Computed values

Within PBEsol, a sheet of WSe2 is found to have a work function of 5.0 eV.
Within PBEsol, InAl₃PAs₃ (Pm) (-2.4% strain along the [001] axis, no transverse cell relaxation) is found to have a mean distance to the nearest neighbour of 2.425 Å, a shortest distance from Al to its first shell of neighbours of 2.381 Å and a longest distance from Al to its first shell of neighbours of 2.466 Å.
CrNbS₂O₁₀ (P4) (+3% strain along the [100] axis, no transverse cell relaxation) was studied in PBEsol, where its mean distance to the nearest neighbour equals 1.582 Å, its shortest distance from Nb to its first shell of neighbours equals 1.901 Å and its longest distance from Nb to its first shell of neighbours equals 2.082 Å.
Within PBEsol, Na₄Br₃Cl (Pm3̄m) (under 1.5 GPa pressure) is found to have a lattice constant a of 5.748 Å, a density of 3.209 g/cm³, a mean distance to the nearest neighbour of 2.874 Å, a shortest distance from Na to its first shell of neighbours of 2.874 Å, a longest distance from Na to its first shell of neighbours of 2.874 Å and a change in volume of -5.686 %.